Within r2SCAN+U+rVV10, the manganese iron chloride MnFe₂Cl₈ in C2/m is found to have a mean Mn spin moment together with the spin it induces in its surroundings of 5 μ_B and a mean Fe spin moment together with the spin it induces in its surroundings of 5 μ_B.
Within r2SCAN+U, Fe6OF11 in Amm2 is found to have an average electron effective mass of 46.00 m_0.